Calculated properties

- Cd(NH2)I in Pmma: r2SCAN+D4 volume 18.6 Å³ per atom
- MgZnNi3O8 in R3m: r2SCAN+U volume 10.3 Å³ per atom
- Mo3Ru in Pm-3n: r2SCAN volume 15.2 Å³ per atom
- CdZn2Te3 in Imm2: r2SCAN+rVV10 volume 30.1 Å³ per atom
- Zr5BSb3 in P6_3/mcm: r2SCAN volume 20.1 Å³ per atom
- Sc3SiTe2 in C2/m: r2SCAN+rVV10 volume 23.6 Å³ per atom
- Ga2AlAsSe3 in Cm: HSEsol volume 23.9 Å³ per atom
- MgNi2Ge2 in I4/mmm: r2SCAN volume 15.1 Å³ per atom